Computed values

[r2SCAN] Lu2Sc6SbAs7 (Imm2, orthorhombic), under uniaxial strain of +2% in the [010] direction: ΔE vs. the undeformed cell = 4.110 meV/atom, axial stress under uniaxial loading (tensile positive) = 3.154 GPa
[HSE06] BaCaAl4Se4Te4 (C222, orthorhombic): calculated minimum direct band gap = 3.309 eV
[HSE06+D3] GeCl2Br2 (C2/c, monoclinic): calculated bandgap energy = 4.7 eV
[MGGAC] ScInS2 (P63/mmc, hexagonal), +0.5% equibiaxial strain in (10-10): calculated bandgap energy = 0.8 eV
[HSE06] Mn3FeHg2Al2 (Fmmm, orthorhombic): calculated bandgap energy = 0.0 eV
[HISS] C4F6 (R-3m, rhombohedral), +1% equibiaxial strain in (0001): calculated bandgap energy = 8.5 eV
[rev-vdW-DF2] TeO2Cl2 (Fdd2, orthorhombic): E_form = -0.4 eV/atom
[SevenNet-l3i5+D3(BJ) (machine-learned potential)] Cu2N2C2SO (Pm, monoclinic) (remark: doubtful: it relaxed to a cell whose proportions differ from the given one's by over 8%): E_form = 0.0 eV/atom
[r2SCAN+rVV10] Ta2SnO6 (C2/m, monoclinic) (remark: doubtful: it includes the strain energy of another functional's geometry): E_form = -2.7 eV/atom
[r2SCAN] Ba3SrRh2O9 (P-3m1, trigonal), pressurized to 6 GPa: change in cell volume = -5.665 %
[r2SCAN+D3(BJ)] C2H4P4 (Cc, monoclinic), pressurized to 3 GPa: mean atomic volume = 13 A^3/atom
[HSE12s] Sc8ZrN6 (R-3, rhombohedral), pressurized to 1.5 GPa: N(E) within ~0.4 eV of EF = 0.288 states/eV per atom
[LDA] BaY2N2 (I4/mmm, tetragonal): mean atomic volume = 21 A^3/atom
[MACE-MPA-0+D3(BJ) (machine-learned potential)] Ba2Ca2Hg2AsPBi2 (Cm, monoclinic): mean atomic volume = 30 A^3/atom
[HSE06] Ca4HgTe4S (Immm, orthorhombic): calculated bandgap energy = 0.9 eV
[SevenNet-l3i5 (machine-learned potential)] La2ScGaO6 (C2/m, monoclinic): E_form = -3.1 eV/atom